Simulation summary

* Cl₆RbTiTl₂ [P-1]: r2SCAN+U+rVV10 average electron effective mass 5.30 mₑ